Computed values

Al4AsB4N4P3 (space group P-6m2) by PET-OMAD-S (machine-learned potential) (remark: doubtful: it includes the strain energy of another functional's geometry) => energy of mixing ΔE_mix (reference states: AlBNAs and AlBNP, both in space group P-6m2) -3.815 meV atom⁻¹